Computed values

r²SCAN+rVV10 predicts that YAuTe2 in R3m, #160 has a hull distance of 76 meV atom⁻¹, an energy of cohesion of 4.29 eV atom⁻¹, a ρ of 7.24 g cm⁻³ and a SOC-corrected formation energy of -0.997 eV atom⁻¹.
r2SCAN gives the (110) face of fergusonite LuTaO4 in C2/c, #15 (top layer LuO, then O, from the bulk band edges) a VBM depth below vacuum of 5.88 eV.
r2SCAN gives the (100) face of Cd3ZnO4 in Pmn21, #31 (top layer O, then 2 Cd, from the bulk band edges) an EA of 5.39 eV.
PBE0 predicts that a complex of a hafnium vacancy defect and a tin substitutional on hafnium in monoclinic HfO2 (remark: the host may rearrange around Sn_Hf–v_Hf(-1); the host may rearrange around Sn_Hf–v_Hf(-2); Sn_Hf–v_Hf can rearrange into a lower defect) has a double acceptor level (1-/2-) above Ev of 2.39 eV.
r2SCAN predicts that a random alloy of SrGd0.75Y1.25O4 in Pnma has an average Gd–O nearest-neighbor distance of 2.32 Å and an average Y–O nearest-neighbor distance of 2.29 Å.
r²SCAN+rVV10 with HSE06 band edges predicts that a lithium substitutional on magnesium in Mg3Se2S in Cc, #9 (Wyckoff position 4a (0.02, 0.42, 0.01)) (remark: further charges may be stable) has an E_ZPL (electron capture, initial charge 0) of 2.52 eV, a dFC (electron capture, initial charge state 0) of 0.68 eV, a mean energy of the phonons coupled to electron capture by a center of charge 0 of 30 meV, a lower bound on the HR factor for electron capture at charge 0 of 22.6, a classical barrier height Eb for radiationless electron capture at defect charge 0 of 1.25 eV and a photoluminescence peak energy for radiative recombination of a conduction-band electron with the defect in charge state 0 of 1.84 eV.
r2SCAN predicts that the (10-10) surface of La2YMg6 in P6/mmm (ending in LaMg2 over YMg2) has a mean of the two principal surface stresses (tension positive) of 0.6 N/m.
HSE06 predicts that the (101) surface of BaMnSbF in P4/nmm (ending in Sb over MnF, from the bulk band edges) has a VBM depth below vacuum of 4.73 eV.